amorphous InGaZnO4 of low density (4.75 g/cm³), In atom (with a share of the trapped electrons; neighbours O at 2.14, 2.30 and 2.44 Å; nearest metal Zn at 3.24 Å; 3.88 Å from the defect) at interstitial H (charge -1; as a hydroxyl; nearest metals Ga at 2.3 Å, Zn at 2.5 Å, Ga at 2.7 Å, Ga at 2.8 Å and Zn at 3.0 Å) by r2SCAN meta-GGA (remark: such values missed their lab check, which had only other elements; a learned potential made the glass; it may ionize in a larger cell; metals trap two of the electrons, and in HSE06 such forms are almost never as stable as charge +1; includes a lasting rearrangement of the glass) → ¹¹⁵In quadrupolar coupling constant C_Q -281 MHz, quadrupolar asymmetry parameter η_Q 0.74